Compound	Symmetry	Case	Method	Remark	Result
FeO4Se	Pmn2_1	-	HSE12s	not the ground state	theoretical Eg 3.5 eV
MoNTa	Cm	B_{N}, substituted fraction x = 1/12	DFT-PBEsol	-	DOS near EF (about ±0.4 eV) 0.589 states/eV per atom
AgMnSe2 (10-10)	P-3m1	13.0 Å slab	r²SCAN+rVV10	-	net spin moment 1.0 Bohr magnetons per atom
P2S6Zr	P4_2/m	Sn_{P}, substituted fraction x = 1/8	SevenNet-0 (machine-learned potential)	-	substitution energy 0.7 eV
IrRh2Al8	P1	neutral Al vacancy (site 6 of 8), 33-atom cell	DFT-PBEsol	-	DOS near EF (about ±0.4 eV) 0.354 states/eV per atom
O6SrTa2 (010)	C2/m	7.7 Å slab	HLE17	-	electron affinity χ 3.9 eV
SrIrCuZn	R3m	(11-20) surface, 10.7 Å film	DFT (LDA)	-	DOS near EF (about ±0.2 eV) 0.439 states/eV per atom
InNi4Zr	F-43m	Ga_{In}, substituted fraction x = 1/4	PET-OMAD-S (machine-learned potential)	-	substitution energy -0.3 eV